r²SCAN predicts that Cs5CuO2Te in P4/mmm (at 0.5 GPa) (remark: without LO-TO splitting) has a top optical phonon of 619 cm-1.

HISS predicts that orthorhombic MnPt5 in No. 65 (-1% biaxial strain in the (010) plane) has a density of states within about 0.2 eV of the Fermi level of 0.333 states/eV per atom, a spin polarisation near the Fermi level of -4.54 %, a largest spin moment on one atom of 4.414 μB, an energy relative to the unstrained cell of 2.198 meV/atom and a mean in-plane stress, positive in tension of -2.580 GPa.

HSE predicts that tetragonal NbZn2Ga in No. 123 (-2.25% uniaxial strain along [100]) has a volume of 15.0 Å³/atom.

HSE gives orthorhombic Al3P2As in No. 44 (+1.5% biaxial strain in the (100) plane) a theoretical smallest direct gap of 2.178 eV.

In the lab, GaN (P63mc) shows a band gap of 3.3 eV (0 K, direct). HSE predicts that GaN in Cmc21 has a theoretical band gap of 3.19 eV.

HSE gives trigonal CsNaCd2Sb2 in No. 164 an energy of formation of -0.45 eV/atom.

r2SCAN+D3(BJ) predicts that Ti3SSe3Te2 in P3m1 has a density of states within about 0.2 eV of the Fermi level of 0.331 states/eV per atom.

r2SCAN+SOC gives orthorhombic Sr2Y2CuAgSe6 in No. 38 (remark: doubtful: it includes the strain energy of another functional's geometry) an energy of formation of -1.78 eV/atom.

HSE predicts that trigonal Pt3Zn2Sb in No. 164 (remark: doubtful: it relaxed to a cell whose proportions differ from the given one's by over 8%) has a theoretical band gap of 0.00 eV.

GGA-PBEsol predicts that Pd2Tl3 in P-3m1 (remark: without LO-TO splitting) has a top optical phonon of 151 cm-1.

SevenNet-0 (machine-learned potential) predicts that cubic Ba3ZnO in No. 221 has a lowest optical phonon at the zone centre (negative if imaginary) of 27.98 cm⁻¹.

HLE17 predicts that MnCo2Ga3 in P4/mmm (-3.6% biaxial strain in the (110) plane, other dimensions held) has a net moment of 0.42 μB/atom.